DFT results

At the r2SCAN level, wurtzite Ga0.75Sc0.25N with In on 12.5% of the cation sites (stress-free, one quasi-random Ga30Sc12In6N48 cell) (remark: the same calculation in r2SCAN+rVV10 missed its lab check) shows an ε∞,⊥ of 5.81 and an optical dielectric constant along the c-axis of 6.00.
At the r2SCAN level, wurtzite Al0.83Sc0.17N alloyed with Y at 8.33% of the cation sites (fully relaxed, single Al36Sc8Y4N48 SQS) (remark: the same calculation in r2SCAN+rVV10 missed its lab check) shows an ε∞,⊥ of 4.83 and an optical dielectric constant along the c-axis of 5.02.
According to PBEsol, Al0.75Sc0.25N (wurtzite), Mg content 2.08% and Si content 2.08% of cation sites (fully relaxed, single Al34Sc12SiMgN48 SQS) (remark: the same calculation in r2SCAN+rVV10 missed its lab check) has an ε∞,⊥ of 5.20 and an optical dielectric constant along the c-axis of 5.48.
According to PBEsol, Si-substituted wurtzite AlN (cation-site fraction 18.8%) with compensating cation vacancies (cation-site fraction 6.25%) (fully relaxed, single Al36Si9N48 SQS) (remark: the same calculation in r2SCAN+rVV10 missed its lab check) has an ε∞,⊥ of 4.54 and an optical dielectric constant along the c-axis of 4.75.
According to r2SCAN, wurtzite Al0.75Sc0.25N alloyed with La at 16.7% of the cation sites ((0001)-oriented film at +3% biaxial strain, single Al28Sc12La8N48 special quasirandom structure) (remark: the same calculation in r2SCAN+rVV10 missed its lab check) has an ε∞,⊥ of 5.67 and an optical dielectric constant along the c-axis of 5.82.
At the r2SCAN level, wurtzite AlN with Mg on 4.17% of the cation sites and Hf on 4.17% of the cation sites (stress-free, one quasi-random Al44Mg2Hf2N48 cell) (remark: the same calculation in r2SCAN+rVV10 missed its lab check) shows an ε∞,⊥ of 4.31 and an optical dielectric constant along the c-axis of 4.53.
At the r2SCAN+rVV10 level, wurtzite GaN with Zn on 8.33% of the cation sites and Zr on 8.33% of the cation sites (stress-free, one quasi-random Ga40Zn4Zr4N48 cell) (remark: this method missed its lab check) shows an ε∞,⊥ of 5.75 and an optical dielectric constant along the c-axis of 5.97.
At the r2SCAN+rVV10 level, wurtzite GaN alloyed with In at 16.7% of the cation sites ((0001)-oriented film at +3% biaxial strain, single Ga40In8N48 special quasirandom structure) (remark: this method missed its lab check) shows an ε∞,⊥ of 6.06 and an optical dielectric constant along the c-axis of 6.01.
According to r2SCAN, wurtzite Ga0.75Sc0.25N with Al on 33.3% of the cation sites (stress-free, one quasi-random Ga20Al16Sc12N48 cell) (remark: the same calculation in r2SCAN+rVV10 missed its lab check) has an ε∞,⊥ of 5.25 and an optical dielectric constant along the c-axis of 5.43.
According to LDA, wurtzite AlN alloyed with Lu at 33.3% of the cation sites (fully relaxed, single Al32Lu16N48 SQS) (remark: the same calculation in r2SCAN+rVV10 missed its lab check) has an ε∞,⊥ of 5.44 and an optical dielectric constant along the c-axis of 5.64.
According to LDA, Zr-substituted wurtzite AlN (cation-site fraction 6.25%) with compensating cation vacancies (cation-site fraction 2.08%) ((0001)-oriented film at -3% biaxial strain, single Al44Zr3N48 special quasirandom structure) (remark: the same calculation in r2SCAN+rVV10 missed its lab check) has an ε∞,⊥ of 4.72 and an optical dielectric constant along the c-axis of 5.02.
According to r2SCAN, wurtzite Al0.67Sc0.33N with Zn on 2.08% of the cation sites and Si on 2.08% of the cation sites (stress-free, one quasi-random Al30Sc16SiZnN48 cell) (remark: the same calculation in r2SCAN+rVV10 missed its lab check) has an ε∞,⊥ of 4.98 and an optical dielectric constant along the c-axis of 5.24.
According to LDA, AlN (wurtzite), Mg content 8.33% and Si content 8.33% of cation sites ((0001)-oriented film at +3% biaxial strain, single Al40Mg4Si4N48 special quasirandom structure) (remark: the same calculation in r2SCAN+rVV10 missed its lab check) has an ε∞,⊥ of 4.58 and an optical dielectric constant along the c-axis of 4.77.
At the HSE06 level, wurtzite Al0.67Sc0.33N with C on 4.17% of the anion sites and O on 4.17% of the anion sites (stress-free, one quasi-random Al32Sc16C2N44O2 cell) (remark: the same calculation in r2SCAN+rVV10 missed its lab check) shows an ε∞,⊥ of 4.79 and an optical dielectric constant along the c-axis of 5.10.
At the r2SCAN+rVV10 level, AlN (wurtzite), Li content 4.17% and P content 4.17% of cation sites (fully relaxed, single Al44Li2P2N48 SQS) (remark: this method missed its lab check) shows an ε∞,⊥ of 4.22 and an optical dielectric constant along the c-axis of 4.41.
At the r2SCAN+rVV10 level, wurtzite ZnO alloyed with Mg at 16.7% of the cation sites (fully relaxed, single Zn40Mg8O48 SQS) (remark: this method missed its lab check) shows an ε∞,⊥ of 3.97 and an optical dielectric constant along the c-axis of 4.04.
At the r2SCAN+rVV10 level, oxygen-doped wurtzite Al0.67Sc0.33N (12.5% of the anion sites) with 4.17% compensating cation vacancies (fully relaxed, single Al30Sc16N42O6 SQS) (remark: this method missed its lab check) shows an ε∞,⊥ of 4.73 and an optical dielectric constant along the c-axis of 4.88.
According to r2SCAN, wurtzite Ga0.75Sc0.25N alloyed with B at 2.08% of the cation sites (fully relaxed, single Ga35Sc12BN48 SQS) (remark: the same calculation in r2SCAN+rVV10 missed its lab check) has an ε∞,⊥ of 5.68 and an optical dielectric constant along the c-axis of 5.85.
According to HSE06, AlN (wurtzite), Mg content 25% and V content 12.5% of cation sites (fully relaxed, single Al30Mg12V6N48 SQS) (remark: the same calculation in r2SCAN+rVV10 missed its lab check) has an ε∞,⊥ of 4.86 and an optical dielectric constant along the c-axis of 5.23.
According to LDA, wurtzite AlN alloyed with B at 8.33% of the cation sites (fully relaxed, single Al44B4N48 SQS) (remark: the same calculation in r2SCAN+rVV10 missed its lab check) has an ε∞,⊥ of 4.53 and an optical dielectric constant along the c-axis of 4.74.
According to LDA, wurtzite Al0.83Sc0.17N alloyed with La at 8.33% of the cation sites (fully relaxed, single Al36Sc8La4N48 SQS) (remark: the same calculation in r2SCAN+rVV10 missed its lab check) has an ε∞,⊥ of 5.52 and an optical dielectric constant along the c-axis of 5.69.
According to HSE06, AlN (wurtzite), Ca content 12.5% and Zr content 12.5% of cation sites (fully relaxed, single Al36Ca6Zr6N48 SQS) (remark: the same calculation in r2SCAN+rVV10 missed its lab check) has an ε∞,⊥ of 4.69 and an optical dielectric constant along the c-axis of 4.87.
At the LDA level, wurtzite Al0.75Sc0.25N alloyed with Ga at 8.33% of the cation sites ((0001)-oriented film at +3% biaxial strain, single Al32Sc12Ga4N48 special quasirandom structure) (remark: the same calculation in r2SCAN+rVV10 missed its lab check) shows an ε∞,⊥ of 5.33 and an optical dielectric constant along the c-axis of 5.64.
According to LDA, wurtzite Al0.75Sc0.25N with Zn on 2.08% of the cation sites and Si on 2.08% of the cation sites (stress-free, one quasi-random Al34Sc12SiZnN48 cell) (remark: the same calculation in r2SCAN+rVV10 missed its lab check) has an ε∞,⊥ of 5.19 and an optical dielectric constant along the c-axis of 5.45.